Calculated properties

Q: What does PBEsol give for a silicon atom occupying a gallium lattice site (Si$_{\mathrm{Ga}}$) in hexagonal LaRu$_2$Ga$_3$ (P6/mmm) (1 in 18)?
A: The density of states N(E) averaged over approximately E$_F$ ± 0.4 eV is 0.789 states/eV per atom.

Task: estimate the PBEsol result for an iron atom occupying a nickel lattice site (Fe$_{\mathrm{Ni}}$) (6-fold site) in tetragonal MnNi$_5$Se$_8$ (I$\bar{4}$m2) (1 in 10) (remark: doubtful).
Answer: density of states N(E) averaged over approximately E$_F$ ± 0.4 eV 0.653 states/eV per atom, spin polarization near the Fermi level -11.65 %, total magnetic moment per cell 2.895 μB and largest atomic spin magnetic moment 2.677 μB

Task: estimate the MVS result for Pb substituting for In (12-fold site) in LaFeIn5 (P4/mmm) (1 in 20) (remark: not the ground state).
Answer: density of states N(E) averaged over approximately E$_F$ ± 0.4 eV 0.661 states/eV per atom, spin polarization near the Fermi level -33.63 %, total magnetic moment per cell 9.184 μB and largest atomic spin magnetic moment 2.741 μB

Q: What does OFR2 give for cubic BaSrCaRuO$_6$ (F$\bar{4}$3m) (remark: not the ground state)?
A: The density of states N(E) averaged over approximately E$_F$ ± 0.4 eV is 0.356 states/eV per atom, the spin polarization near the Fermi level is 77.35 % and the largest atomic spin magnetic moment is 1.273 μB.

Task: estimate the r2SCAN result for Hf substituting for Y (10-fold site) in Y2NiGe6 (Pm) (1 in 8).
Answer: density of states N(E) averaged over approximately E$_F$ ± 0.4 eV 0.242 states/eV per atom

Q: What does r2SCAN give for a neutral scandium self-interstitial (Sc$_{\mathrm{i}}$) in hexagonal ScPt$_2$Sn (P6$_3$/mmc) (32-atom cell)?
A: The density of states N(E) averaged over approximately E$_F$ ± 0.4 eV is 0.302 states/eV per atom.

Task: estimate the r2SCAN result for a neutral manganese vacancy defect (Vac$_{\mathrm{Mn}}$) in cubic ZrMnZn$_4$ (F$\bar{4}$3m) (24-atom cell).
Answer: density of states N(E) averaged over approximately E$_F$ ± 0.4 eV 0.545 states/eV per atom, spin polarization near the Fermi level -22.21 % and largest atomic spin magnetic moment 3.633 μB

Task: estimate the PBEsol result for a neutral nitrogen-on-carbon antisite defect (N$_{\mathrm{C}}$) in cubic Ti$_3$HfCN$_3$ (Pm$\bar{3}$m) (32-atom cell).
Answer: density of states N(E) averaged over approximately E$_F$ ± 0.4 eV 0.380 states/eV per atom

Q: What does OFR2 give for a neutral C interstitial in Hf3NbC4 (Cmmm) (32-atom cell)?
A: The density of states N(E) averaged over approximately E$_F$ ± 0.4 eV is 0.229 states/eV per atom.

Task: estimate the LDA result for a neutral Zr-on-Y antisite (site 2 of 3) in Y5ZrSb6 (C2/m) (36-atom cell).
Answer: density of states N(E) averaged over approximately E$_F$ ± 0.4 eV 0.344 states/eV per atom

Task: estimate the HSEsol result for Hf substituting for Zr in K2ZrTaO6 (Fm-3m) (1 in 4).
Answer: density of states N(E) averaged over approximately E$_F$ ± 0.4 eV 0.380 states/eV per atom

Task: estimate the rev-vdW-DF2 result for a lead atom occupying a magnesium lattice site (Pb$_{\mathrm{Mg}}$) (next to 12 Mg) in cubic Mg$_7$Au (Fm$\bar{3}$m) (1 in 56) (remark: doubtful).
Answer: density of states N(E) averaged over approximately E$_F$ ± 0.4 eV 0.430 states/eV per atom